First-principles data

crystal; functional; field gradient Vzz (Mn) [×10²¹ V/m²]; field gradient's asymmetry (Mn); quadrupole coupling size (Mn) [MHz]; highest NQR line (Mn) [MHz]; field gradient Vzz (Ga) [×10²¹ V/m²]; field gradient's asymmetry (Ga)
inverse weberite MnGaF5·2H2O; r²SCAN+U; -3.05; 0.57; 24.3; 6.91; 4.49; 0.09